Calculated properties

formula, case, method, remark, result
interstitial H near the interface of pseudomorphic Si on Si0.75Ge0.25(001), "4.1 Å inside the Si0.75Ge0.25 from interface no. 1, bonded to 2 Si for the +1 charge state, to 1 Si for the -1 charge state", HSE, one site in one model; a metastable level; this method missed its lab check; includes rebonding, "defect level above the Si0.75Ge0.25 VBM for a change of charge from -1 to 0 with atoms frozen in the initial-state geometry 0.10 eV; lattice relaxation energy following the vertical -1 → 0 transition 0.24 eV; offset ΔQ of the potential energy minima in the configuration coordinate diagram, 0/-1 6.3 amu^½ Å"
H interstitial near the interface between HfO2/SiO2 and Si0.75Ge0.25(001) strained to Si, "located 1.3 Å into the amorphous SiO2 film from interface 1, the upper (001) Si0.75Ge0.25 surface, attached to 1 Si at charge +1 and to 1 Si at charge -1", HSE, one site in one model; one charge is only metastable; its rebonding leaves an atom further out short of a bond; this method missed its lab check; includes rebonding, "defect level above the Si0.75Ge0.25 VBM for a change of charge from 0 to -1 with atoms frozen in the initial-state geometry 1.03 eV; lattice relaxation energy following the vertical 0 → -1 transition 1.21 eV; offset ΔQ of the potential energy minima in the configuration coordinate diagram, 0/-1 18.8 amu^½ Å"